First-principles data

[LDA] AlGaSe2Te [R3m]: density of states at the Fermi level = 0.262 states/eV per atom
[r2SCAN+rVV10] θ-tantalum(III) nitride [P-6m2]: density of states at the Fermi level = 0.027 states/eV per atom, energy relative to the P-62m structure = 12.73 meV/atom
[LDA] α-Ta2C [P-3m1], -2.4% biaxial strain in the (0001) plane: density of states at the Fermi level = 0.233 states/eV per atom, energy relative to the unstrained cell = 31.39 meV/atom, mean in-plane stress, positive in tension = -16.16 GPa
[LDA] Mn3Pt [P6_3/mmc], uniaxially strained by +4.5% along [1-100], zero transverse strain: density of states at the Fermi level = 0.518 states/eV per atom, uniaxial stress, positive in tension = 19.79 GPa
[PBE] TlInAsBr [Fmmm], biaxial ε_∥ = -2%, (100) plane: density of states at the Fermi level = 0.223 states/eV per atom, energy relative to the unstrained cell = 2.637 meV/atom, mean in-plane stress, positive in tension = -0.683 GPa
[PW91] CePd2Si2 [I4/mmm], biaxial ε_∥ = -0.8%, (001) plane: density of states at the Fermi level = 1.161 states/eV per atom
[r²SCAN] Fe5Co3Ni2 [Cmmm]: density of states at the Fermi level = 0.863 states/eV per atom, spin polarisation near the Fermi level = -71.45 %, largest spin moment on one atom = 3.099 μB
[r2SCAN+SOC] Cs2AuSbCl6 [P4/mmm] (remark: doubtful: the k-mesh, or the interpolation on it, may be too coarse): density of states at the Fermi level = 0.114 states/eV per atom
[PBEsol] InBP2 [R3m]: density of states at the Fermi level = 0.089 states/eV per atom
[LDA (VWN)] LaAgO2 [P-6m2]: density of states at the Fermi level = 0.082 states/eV per atom
[PBEsol] YGa2 [P6/mmm]: density of states at the Fermi level = 0.411 states/eV per atom, mean Fermi velocity = 6.559 10⁵ m/s
[SCAN] Pb2CGe [R3m], +3.6% shear deformation between [0001] and [1-100]: density of states at the Fermi level = 0.234 states/eV per atom
[PBE] ZrVC2 [P4/mmm], biaxial ε_∥ = +1.5%, (001) plane: density of states at the Fermi level = 0.518 states/eV per atom, mean Fermi velocity = 3.800 10⁵ m/s, energy relative to the unstrained cell = 7.912 meV/atom, mean in-plane stress, positive in tension = 7.585 GPa
[PBE] delta′-niobium(III) nitride, NiAs-type starting geometry: density of states at the Fermi level = 0.311 states/eV per atom, mean Fermi velocity = 4.362 10⁵ m/s, energy relative to the P63/mmc structure = 132.0 meV/atom
[PBEsol] Sr2Mn2ZnSn3 [I4mm], cell parameters taken from Sr2Mn2ZnBi3: density of states at the Fermi level = 0.733 states/eV per atom, spin polarisation near the Fermi level = -18.07 %, largest spin moment on one atom = 3.308 μB
[PBE] RuNiGe2 [P2_1], biaxial ε_∥ = +1%, (010) plane: density of states at the Fermi level = 0.158 states/eV per atom, energy relative to the unstrained cell = 1.862 meV/atom, mean in-plane stress, positive in tension = 2.110 GPa
[WC] WRuSi [P-62m]: density of states at the Fermi level = 1.125 states/eV per atom
[optB88-vdW] Mn2SbBr [P3m1]: density of states at the Fermi level = 0.603 states/eV per atom, mean Fermi velocity = 1.429 10⁵ m/s, largest spin moment on one atom = 3.415 μB
[LDA] W (wolfram) [Fm-3m]: density of states at the Fermi level = 1.230 states/eV per atom
[LDA] WC-type VN [P-6m2]: density of states at the Fermi level = 0.142 states/eV per atom
[LDA] Ti2Fe4SnC [P4/mmm]: density of states at the Fermi level = 0.226 states/eV per atom
[r²SCAN] Cu2CdSnO4 [P-3m1]: density of states at the Fermi level = 0.308 states/eV per atom, spin polarisation near the Fermi level = -76.77 %, largest spin moment on one atom = 0.190 μB
[PBE] Ru (elemental ruthenium) [Fm-3m]: density of states at the Fermi level = 1.113 states/eV per atom, mean Fermi velocity = 6.626 10⁵ m/s, shear modulus (Hill average) = 190.0 GPa, Young's modulus (Hill average) = 473.0 GPa, elastic constant C11 = 476.9 GPa, elastic constant C12 = 224.4 GPa [experiment: Ru (P63/mmc): shear modulus = 176 GPa, Young's modulus = 411.88 GPa]
[LDA] rocksalt cadmium(II) telluride [Fm-3m]: density of states at the Fermi level = 0.514 states/eV per atom, mean Fermi velocity = 5.666 10⁵ m/s